First-principles data

crystal  symmetry  functional  remark  E_form [eV per atom]  lab value
Cs2Mg2Br3I3  Pm  PBE+D3  doubtful: it includes the strain energy of another functional's geometry  -1.7  -
orthorhombic YGa2N3  Cmc21  GGA-PBEsol  -  -0.9  -
tetragonal Sr4HfZrTi2O12  I4/mmm  LAK  doubtful: it includes the strain energy of another functional's geometry  -3.6  -
trigonal MgZn2Cd3O6  P3m1  MACE-MPA-0 (machine-learned potential)  -  -1.5  -
orthorhombic Ba2CdAs2  Cmc21  PET-OMat-S+D3(BJ) (machine-learned potential)  -  -0.9  -
cubic Cs2PtI6  Fm-3m  GGA-PBEsol  -  -1.0  -
rhombohedral Mo2N  R-3m  WC  doubtful: it includes the strain energy of another functional's geometry  -0.5  Mo2N (phase not stated): formation enthalpy -19.5 kcal/mol (298.15 K, combustion calorimetry)
CdZnO2  P4/mmm  PW91  -  -1.2  -
tetragonal TiWRh2  P4/mmm  GGA-PBEsol  -  -0.4  -
trigonal TiMoSeTe3  P3m1  SCAN  doubtful: it includes the strain energy of another functional's geometry  -0.6  -
cubic NiCuSi  F-43m  GGA-PBEsol  -  -0.1  -
monoclinic Nb4As3N  C2  GGA-PBE  -  -0.5  -
rhombohedral HfZrCN  R3m  RPBE  doubtful: it includes the strain energy of another functional's geometry  -1.3  -
Mg4TeSSe2  I-42m  r²SCAN+rVV10  -  -1.4  -
CsNiCl3  P63/mmc  PET-OMat-S (machine-learned potential)  -  -1.4  -
rhombohedral ordered In0.5Ga0.5N  R-3m  r2SCAN meta-GGA  -  0.0  -